We ran r2SCAN on Cs2GeCl2Br2 (I4/mmm) and found that its computed smallest valence-to-conduction band gap at the same k-point is 1.841 eV. We ran r2SCAN+D4 on Mg4ZnTe5 (R3m, #160) and found that its computed smallest valence-to-conduction band gap at the same k-point is 2.130 eV. When AcKSe2 (R-3m, #166) (under biaxial strain of -3% in the (0001) plane, other dimensions fixed) is calculated with HSE06, the computed smallest valence-to-conduction band gap at the same k-point is 3.376 eV. We ran HSE06 on AlS (R-3m, #166) (constrained to the GaS lattice) and found that its computed smallest valence-to-conduction band gap at the same k-point is 3.311 eV. When KAuO2 (Cmcm, #63) (biaxial ε∥ = -1.5%, (001) plane) is calculated with HSE06, the computed smallest valence-to-conduction band gap at the same k-point is 3.707 eV. We ran optB88-vdW on BaNiF6 (R-3m, #166) (+2% strain along [1-100], no Poisson relaxation) and found that its computed smallest valence-to-conduction band gap at the same k-point is 1.573 eV. When Cs2HfF6 (P-3m1, #164) is calculated with DD-r2SCANH, the computed smallest valence-to-conduction band gap at the same k-point is 12.73 eV. When Ge2P2Te5 (P-3m1, #164) (constrained to the Ge2As2Te5 lattice) is calculated with r2SCAN, the computed smallest valence-to-conduction band gap at the same k-point is 0.335 eV. When TlSiP (R3m, #160) is calculated with HSE06, the computed smallest valence-to-conduction band gap at the same k-point is 0.406 eV. When Sr3Ca3GeO8 (C2/m, #12) (biaxial ε∥ = +3%, (001) plane) is calculated with vdW-DF-C09, the computed smallest valence-to-conduction band gap at the same k-point is 2.151 eV. When AlB4N4P (R3m, #160) (+2.4% shear deformation between [11-20] and [1-100]) is calculated with HSE06 (remark: doubtful), the computed smallest valence-to-conduction band gap at the same k-point is 2.123 eV. We ran r2SCAN on Ga2AlB2P5 (R3m) and found that its computed smallest valence-to-conduction band gap at the same k-point is 1.042 eV.